crystal; symmetry; functional; remark; volume per atom [Å³/atom]
CdPt2Sc; P4/mmm; r²SCAN-L; doubtful: it relaxed to a cell whose proportions differ from the given one's by over 8%; 18